Simulation summary

We ran DFT (r2SCAN) on TbHoO2(OH)2 (Pm, No. 6) and found that its E_form is -2.90 eV per atom.